First-principles data

crystal  space group  system  functional  remark  result
reaction Rh(C2H4)2(Cp)* → Rh(cyclo[CCHCHCHCH])(C2H4)2* + H* on Rh(211) precovered with 11.2 H per nm²  -  slab area 1.78 × 10⁻¹⁴ cm² per cell  RPBE//rev-vdW-DF2  the clean surface was searched harder than the layer; the clean surface's value is doubtful  change in transition-state energy from the clean surface, with both energies relative to the gas 1.18 eV
reaction Ni(Me-amd)2* + H* → Ni(Me-amd)* + HMe-amd* on Ni(111)  -  HMe-amd: N,N'-dimethylacetamidine, Me-amd: N,N'-dimethylacetamidinate  optB88-vdW//rev-vdW-DF2  the same calculation in rev-vdW-DF2 missed its lab check; the saddle is only one stage's, and another may be higher; DFT didn't follow the whole path  ETS − EIS, with the reactants adsorbed separately as the initial state 1.50 eV
CH3CH(CH2)NCHCH on (010)-oriented NiSi with a mixed Ni/Si terminating layer (crystal axes chosen so that b < a < c)  -  -  optB88-vdW//rev-vdW-DF2  the same calculation in rev-vdW-DF2 missed its lab check  E_form (ref. CH4(g), NH3(g), H2(g)) 3.07 eV
chlorinated m-HfO2(-111) with 2.3 on-top Cl and 6.9 bridge-site Cl per nm²  -  one impact of a neutral 15 eV Ar atom, incident along the normal, aimed at a point 0.1 Å from the highest Hf atom, on a line that passes 0.10 Å from Hf at the top and 1.27 Å from O 1.5 Å below the top, slab at 0 K  PBEsol molecular dynamics  not checked against measurements; one trajectory, not a mean  maximum depth d_max of Ar below the topmost host atom (negative above it) -1.69 Å; peak recoil energy among slab atoms 3.57 eV
a-InGaZnO (In:Ga:Zn = 2:1:1)  -  In atom (neighbours O at 2.08, 2.14, 2.23, 2.26 and 2.27 Å; nearest metal In at 3.06 Å; 2.57 Å from the defect) at an O vacancy with one H 2.3 Å away (charge 0; as H on metal; the missing O was bonded to 4 In; the metals nearest to the vacant site are In at 1.9 Å, In at 2.3 Å, In at 2.6 Å, In at 2.8 Å and In at 3.5 Å)  HSE06 on r2SCAN geometries  not checked against measurements; a learned potential made the glass; this method's Ga and In couplings were 30 to 70% too small in two measured radicals; the isotropic part lacks core polarization; this form is never the stable one in HSE06  isotropic part of the ¹¹⁵In hyperfine tensor 231 MHz; smallest-magnitude principal value of the ¹¹⁵In hyperfine tensor 221 MHz; middle eigenvalue of the In-115 hyperfine matrix (ordered by magnitude) 222 MHz; ¹¹⁵In hyperfine coupling tensor principal component (largest in magnitude) 251 MHz
α-quartz SiO2  P3221  Al on Si's site next to interstitial Li, charge +1, spin 1/2, about C1 symmetry, nucleus: Si with 4 O at 1.59 to 1.69 Å, 1.69 Å from the atom with the most spin  r2SCAN on HSE06 geometries  HSE06, which gave the structure, may spread the hole too far; the isotropic part lacks core polarization  isotropic part of the ²⁹Si hyperfine tensor 27.7 MHz; b(²⁹Si) (A∥ = a + 2b) 0.40 MHz
the reaction MoO(OH)Br2* → MoO2Br2* + H* on Si-terminated Mo5Si3(110)  -  -  optB88-vdW//rev-vdW-DF2  the same calculation in rev-vdW-DF2 missed its lab check; the barrier may be too low, as DFT didn't follow the whole path  activation energy (Ea) relative to the adsorbed reactant state 1.36 eV
Pt substituting for S in free-standing monolayer 1T-SnS2  -  -  HSE  such sites, shapes and spins missed their lab check  net spin polarization N_↑ − N_↓ in the 0 charge state 0.0 Bohr magnetons; Pt–Sn bond length to the nearest neighbor (q = 0) 2.60 Å; Bader partial charge on the Pt atom, cell charge 0 -0.65 e; net spin polarization N_↑ − N_↓ in the -1 charge state 1 Bohr magnetons; Pt–S bond length to the nearest neighbor (q = -1) 2.42 Å; Bader partial charge on the Pt atom, cell charge -1 -0.44 e
tetragonal InAlP2  P-4m2  Pd substituting for Al (Pd(Al)), using elemental reference phases for the atomic chemical potentials  rev-vdW-DF2 with HSE06 band edges  not checked against measurements  midgap formation energy 2.08 eV; ground-state defect charge for EF − EV = Eg/2 -1 e
third transition state in the aqueous cleavage of the Ge-Ge bond of Ge(GeH3)(OH)F-GeH3 (a cluster model of germanium) by OH⁻  -  3 further explicit waters, etchant at 1 mol/L, associative path; at this point: H transfer  ωB97M-V/SMD//B3LYP-D4  -  IAO charge on the central Ge atom 1.36 e; IAO partial charge of the leaving germanium atom -0.09 e
perovskite SrZrO3 with 2 Y substituting for Zr and 1 O vacancy per 8 formula units  -  configuration: lowest-energy found, stress: none, space group: Pm, axes: pseudocubic (a ≤ b ≤ c)  GGA-PBEsol  not checked against measurements  unit cell parameter a 4.102 Å; unit cell parameter b 4.128 Å; unit-cell edge length c 4.137 Å; V_cell/Z 70.05 Å^3; average cation–anion–cation bond angle between linked octahedra 153.2 deg; maximum lattice angle deviation from 90° 0.7 deg
amorphous In-Ga-Zn oxide (In:Ga:Zn = 1:2:1)  -  Ga atom (bonded to 4 O; 3.29 Å from the defect) at interstitial H (charge +1; as a hydroxyl; nearest metals Ga at 2.4 Å, Ga at 2.4 Å, Zn at 2.6 Å, Zn at 2.7 Å and In at 2.8 Å)  LAK on r2SCAN geometries  such values missed their lab check; a learned potential made the glass  ⁷¹Ga C_Q -19.6 MHz
clean β-Mo2N (001) surface  -  ordered monolayer of the thiol C18H38S (R-SH → RS* + ½ H2, R = octadecyl), surface density 3.69 molecules per nm², 2 in each cell  BEEF-vdW on rev-vdW-DF2 geometries  this kind of calculation missed its lab check; r2SCAN+rVV10's magnetism here may be an artefact; such changes were mostly too negative  work function difference (coated minus uncoated) -0.81 eV
Ru(0001), with a quarter layer of O in hcp hollows (2×2)  -  band of the Zn-C stretch of CH2 bonded to C and Zn (one mode per cell) at the reacting site after the step ZnEt2 → ZnEt* + Et*, 1.0 nm² cell  GGA-PBEsol  such values missed their lab check in r2SCAN+rVV10; the product may have lower forms  ν̃_harm 517 1/cm
cubic NiSi2  Fm-3m  F randomly substituted for Si, concentration 4% on the silicon sublattice, 2.9 per 100 sites overall  LDA on PBEsol geometries  many defects may have changed form on relaxing; not fully relaxed  Fermi-level DOS per atom 0.28 states/(eV atom)
InP  -  Cr substituting for In (Cr(In)), neutral defect with 3 unpaired electrons, concentration 1 × 10²⁰ cm⁻³  HSE06 (partly with r2SCAN force constants) + T-matrix and Boltzmann transport  the same calculation in r2SCAN missed its lab check; leaves out scattering by the defect's spin or reorientation; rough, as its electronic state depends on the k-points; rough, as an atom is too loosely held to be harmonic  κL reduction at 300 K 86 %; additional thermal resistivity at 300 K 83 m K/kW
a free-standing (110) film of 4 cation layers cut from rutile (P42/mnm) GeO2  -  2×1 cell, with 2 HCl taken up on each face per 36 Å² cell  LDA on r2SCAN+rVV10 geometries  not checked against measurements; sensitive to the arrangement of H  absolute difference in E_vac between the top and bottom surfaces 0.01 eV
bare α-Al2O3(0001)  -  band of the Al-O stretch of O bonded to Al and Hf (one mode per cell) at the reacting site after the step HfCl3* → HfCl2* + Cl* (earlier: HfCl4 dissociates at its bond to Cl), 1.4 nm² cell  GGA-PBEsol  not checked against measurements; other bonds also changed, which the equation doesn't show; the product may have lower forms; less sure, as it couples to atoms that were held; rough, from few k-points  total in-plane IR intensity per cell (both components added) 450 km/mol
a-InGaZnO (In:Ga:Zn = 10:1:1)  -  Ga atom (neighbours O at 1.85, 1.86, 2.06 and 2.11 Å; H at 1.62 Å; nearest metal In at 3.07 Å; 1.62 Å from the defect) at an O vacancy holding two H (charge 0; as two H on metals; the missing O was bonded to 3 In and 1 Ga; nearest metals Ga at 1.8 Å, In at 2.3 Å, In at 2.4 Å, In at 2.5 Å and In at 3.6 Å)  LAK on r2SCAN geometries  such values missed their lab check; a learned potential made the glass; includes a lasting rearrangement of the glass  ⁷¹Ga C_Q 18.1 MHz; asymmetry parameter η of the electric field gradient tensor 0.31
Hf(NH)I3* fragmentation step giving HfI3* + NH* on a HfN(100) slab with an Hf/N mixed termination  -  -  RPBE//rev-vdW-DF2  this method puts whole depositions too far uphill  surface reaction energy ΔE, each adsorbate in its own cell 1.93 eV
gaseous Hf(NHMe)(OMe)3  -  name: trimethoxo(methylamido)hafnium  binary-encounter-Bethe (BEB) theory on G0W0 levels//ωB97X-D3(BJ)  not checked against measurements  10 eV total electron ionisation (EI) cross-section 0.251 Å²; 12 eV total electron ionisation (EI) cross-section 1.37 Å²; 15 eV total electron ionisation (EI) cross-section 3.67 Å²; 20 eV total electron ionisation (EI) cross-section 9.12 Å²; 30 eV total electron ionisation (EI) cross-section 16.9 Å²; 50 eV total electron ionisation (EI) cross-section 23.6 Å²
Ni2Al3  P-3m1  Hf migration by the vacancy mechanism, on Al's site, paired with a vacancy of Al  PBEsol on r2SCAN geometries  not checked against measurements; the host rearranges differently round the pair and the lone vacancy; in the lowest pair an atom of Ni has filled the Al vacancy and left its own site empty  Eb(solute–vacancy), with Eb > 0 for attraction 0.86 eV
bilayer of GaSe-type In2SSe (S-In-In-Se from the bottom) in AbbA BaaB stacking  -  registry given bottom first, anions in caps  r2SCAN+rVV10  not checked against measurements  VBM relative to the vacuum level above (at 0.19 of the way from Γ to K) -6.017 eV; contribution of layer 1 from the bottom to the valence band maximum 59 %; contribution of layer 2 from the bottom to the valence band maximum 41 %; E_CBM at Γ w.r.t. the vacuum above the top surface -4.348 eV; fraction of the CBM state localized on layer 1 from the bottom 37 %; fraction of the CBM state localized on layer 2 from the bottom 63 %
single-layer α-In2Se3-structured AlGaTe3 with atomic planes Te/Al/Te/Ga/Te from the bottom up  -  geometry optimized from a polar guess, CN 4 metal at the bottom and CN 6 metal at the top  LDA  not checked against measurements; rough, as the gap is nearly or fully closed; the polar form is unstable; another form is lower than the polar one  valence band edge Ev relative to the vacuum above the top surface -5.271 eV; energy of the conduction band bottom with the top-side vacuum level set to zero -5.212 eV
clean Ge(111)-(2×2) adatom reconstruction  -  reaction GeH3C4H9(g) → GeH2C4H9* + H* (dissociative adsorption; GeH2C4H9 goes to the Ge adatom and H to the Ge rest atom) at an adatom and the nearest rest atom (bare Ge and bare Ge), slab model with a 1.66 nm² lateral cell  r2SCAN+rVV10  -  ZPE correction to the activation barrier, relative to the adsorbed state -0.11 eV; ΔZPE of the transition state relative to the separated reactants -0.11 eV; change in the pre-reaction adsorption energy on including ZPE 0.00 eV; zero-point vibrational contribution to the energy of reaction, with the separated reactants as the zero of energy and the product as the final state 0.01 eV
Ti diffusion in bulk Cu  -  -  RPBE  the same calculation in r2SCAN missed its lab check  Ti_Cu–V_Cu pair migration barrier 0.63 eV
cubic Y2O3  Ia-3  O interstitial (O(i)), spin magnetic moments of 1 and 0 μB in charge states +1 and 0, respectively  DD-r2SCAN  the host also self-traps holes; such values missed their lab check  vertical optical ionization energy, hole to the valence band, initial charge state +1 3.13 eV
orthorhombic TiSi  Pnma  Al substituting for Ti (Al(Ti))  optB86b-vdW on r2SCAN geometries  not checked against measurements  defect formation energy of dissolved Al, chemical potentials fixed by bulk Al and bulk Ti 2.74 eV
the transition state for diffusion of H into the Pt(111) surface  -  the most weakly bound atom of an adsorbed layer of 10.6 H atoms/nm² (5 per cell), with the others left on the surface, between its most stable site on the surface and that up to 2.15 Å deep  rev-vdW-DF2  -  H vib. freq. (fixed host, lower of 2 modes ⊥ to path) 570 1/cm; frequency ν of the stiffer of the two H vibrations perpendicular to the diffusion path, host held fixed 1489 1/cm
amorphous In-Ga-O with In:Ga = 3:1  -  O atom (neighbours Ga at 1.98 Å (which has 4 O), Ga at 2.08 Å (5 O), In at 2.24 Å (5 O), In at 2.29 Å (5 O); 2.19 Å from the defect) at an O vacancy (charge +2; the missing O was bonded to 2 In and 1 Ga; nearest metals In at 2.3 Å, Ga at 2.3 Å, In at 2.4 Å, Ga at 3.2 Å and In at 3.4 Å)  r²SCAN  not checked against measurements; a learned potential made the glass; includes a lasting rearrangement of the glass; without the cell's charged background, about 0.2 eV higher per unit of positive charge; with the core hole its sign may differ  initial-state O 1s core-level binding energy shift relative to the O average in the defect-free film 0.68 eV; defect-induced initial-state shift in the O 1s binding energy of the same atom 0.86 eV
the reaction Al(CH3)* → Al* + CH3* on Al/Rh-terminated RhAl(110) precovered with 15.8 Al per nm²  -  1.01 nm² cell  harmonic transition-state theory on rev-vdW-DF2  this method missed its lab check on clean surfaces' barriers; the surface itself rearranges  log₁₀ of the forward rate constant kf (s⁻¹) at 200 °C 3.2; log₁₀ of the forward rate constant kf (s⁻¹) at 300 °C 4.8; log₁₀ of the forward rate constant kf (s⁻¹) at 400 °C 5.9; base-10 logarithm of the per-site reverse rate constant in s⁻¹ at 300 °C and unit coverages 7.3
unsupported 6-cation-layer Hf0.5Zr0.5O2 (001) slab cleaved from the monoclinic P21/c phase  -  Hf/Zr alternating planes, 2×1 cell, bare surfaces, 1 Zn_Hf and 1 V_O per 53 Å² cell, dopants in the central layers  PBEsol on r2SCAN+rVV10 geometries  not checked against measurements  Zn substitution energy, wurtzite ZnO in, monoclinic HfO2 out 1.487 eV per Zn